Calculated properties

| compound | space group | functional | cell volume per atom [Å^3/atom] |
|---|---|---|---|
| rhombohedral NbS₂H | No. 160 | HSE06+D3(BJ) | 14.0 |